Relaxed structures from a DFT study of the reaction Co(tmeda)Cl2* → Co(tmeda)Cl* + Cl* on Si-terminated CoSi2(111) precovered with 6.1 I per nm²

They can include metastable forms and reference structures, such as a clean host or a free molecule. Learned potentials proposed many of the starting structures, and made any amorphous part.

A slab (Co48I9Si96), relaxed in rev-vdW-DF2 with the first 72 atoms held:
153
Lattice="13.1029 0 0 -6.5515 11.3475 0 0 0 32.5" pbc="T T F"
Si 4.368 0 6
Si 10.919 0 6
Si 1.092 1.891 6
Si 7.643 1.891 6
Si -2.184 3.783 6
Si 4.368 3.783 6
Si 1.092 5.674 6
Si 7.643 5.674 6
Si -2.184 7.565 6
Si 4.368 7.565 6
Si -5.46 9.456 6
Si 1.092 9.456 6
Co 2.184 0 6.772
Co 8.735 0 6.772
Co -1.092 1.891 6.772
Co 5.46 1.891 6.772
Co 2.184 3.783 6.772
Co 8.735 3.783 6.772
Co -1.092 5.674 6.772
Co 5.459 5.674 6.772
Co -4.368 7.565 6.772
Co 2.184 7.565 6.772
Co -1.092 9.456 6.772
Co 5.459 9.456 6.772
Si 0 0 7.544
Si 6.551 0 7.544
Si 3.276 1.891 7.544
Si 9.827 1.891 7.544
Si 0 3.783 7.544
Si 6.551 3.783 7.544
Si -3.276 5.674 7.544
Si 3.276 5.674 7.544
Si 0 7.565 7.544
Si 6.551 7.565 7.544
Si -3.276 9.456 7.544
Si 3.276 9.456 7.544
Si 2.184 0 9.088
Si 8.735 0 9.088
Si -1.092 1.891 9.088
Si 5.46 1.891 9.088
Si 2.184 3.783 9.088
Si 8.735 3.783 9.088
Si -1.092 5.674 9.088
Si 5.459 5.674 9.088
Si -4.368 7.565 9.088
Si 2.184 7.565 9.088
Si -1.092 9.456 9.088
Si 5.459 9.456 9.088
Co 0 0 9.861
Co 6.551 0 9.861
Co 3.276 1.891 9.861
Co 9.827 1.891 9.861
Co 0 3.783 9.861
Co 6.551 3.783 9.861
Co -3.276 5.674 9.861
Co 3.276 5.674 9.861
Co 0 7.565 9.861
Co 6.551 7.565 9.861
Co -3.276 9.456 9.861
Co 3.276 9.456 9.861
Si 4.368 0 10.633
Si 10.919 0 10.633
Si 1.092 1.891 10.633
Si 7.643 1.891 10.633
Si -2.184 3.783 10.633
Si 4.368 3.783 10.633
Si 1.092 5.674 10.633
Si 7.643 5.674 10.633
Si -2.184 7.565 10.633
Si 4.368 7.565 10.633
Si -5.46 9.456 10.633
Si 1.092 9.456 10.633
Si 0.017 0.004 12.168
Si 6.545 0.016 12.172
Si 3.274 1.887 12.176
Si 9.818 1.907 12.171
Si -0.019 3.761 12.171
Si 6.542 3.802 12.169
Si -3.27 5.674 12.175
Si 3.266 5.659 12.171
Si -0.009 7.554 12.169
Si 6.571 7.569 12.171
Si -3.246 9.463 12.169
Si 3.273 9.466 12.167
Co 10.931 0.017 12.918
Co 7.629 1.919 12.95
Co 1.071 5.65 12.941
Co 4.372 7.562 12.9
Co -5.424 9.464 12.94
Co 1.076 9.456 12.92
Co 4.381 0.007 13
Co 1.085 1.885 12.991
Co 4.359 3.782 12.977
Co 10.907 3.777 12.999
Co 7.649 5.683 12.976
Co -2.173 7.569 12.99
Si 8.733 0.009 13.647
Si 2.184 7.557 13.642
Si 5.47 9.456 13.643
Si 2.199 0.004 13.732
Si 5.46 1.908 13.743
Si 12.004 1.883 13.741
Si 2.175 3.774 13.717
Si 8.721 3.792 13.742
Si -1.102 5.663 13.73
Si 5.454 5.685 13.698
Si -4.354 7.569 13.718
Si -1.08 9.458 13.742
Si 7.649 1.869 15.22
Si 1.075 5.653 15.2
Si 7.63 5.694 15.25
Si 4.349 7.585 15.17
Si 1.111 9.434 15.186
Si -5.444 9.453 15.198
Si 4.369 11.315 15.183
Si 1.073 1.854 15.266
Si 10.897 3.728 15.277
Si 4.347 3.796 15.25
Si -2.152 7.558 15.266
Si -2.135 11.332 15.277
Co 2.187 7.559 15.945
Co 5.453 9.444 15.946
Co 2.202 11.306 15.94
Co 5.428 5.714 16.041
Co 2.172 0.019 16.102
Co 5.467 1.918 16.133
Co 11.979 1.872 16.134
Co 2.152 3.811 16.079
Co 8.696 3.785 16.131
Co -1.114 5.689 16.102
Co -4.388 7.601 16.082
Co -1.069 9.468 16.136
Si 9.77 1.786 16.615
Si 3.275 1.906 16.553
Si -0.025 3.765 16.555
Si 6.518 3.829 16.558
Si 9.805 5.676 16.552
Si 3.223 5.756 16.561
Si 0.09 7.548 16.587
Si 6.496 7.645 16.563
Si 3.275 9.445 16.63
Si -3.256 9.463 16.559
Si 0.113 11.338 16.619
Si 6.511 11.258 16.586
I 12.159 1.083 18.726
I 5.819 1.308 18.73
I 2.505 3.183 18.693
I 9.045 3.168 18.728
I -0.654 5.11 18.693
I 5.598 5.415 18.703
I -4.025 6.975 18.695
I -0.486 8.915 18.727
I -4.115 10.677 18.694
